DFT results

We ran LDA on r2SCAN+rVV10 geometries on a free-standing (210) film of 8 cation layers cut from antipolar orthorhombic (Pbca) Hf0.5Zr0.5O2 (indexed on a 10.0 × 5.2 × 5.1 Å cell, Hf and Zr in alternate planes, with 6 H2O taken up on each face per 73 Å² cell) (remark: not checked against measurements; sensitive to the arrangement of H) and found that its magnitude of the vacuum potential step across the slab is 0.14 eV.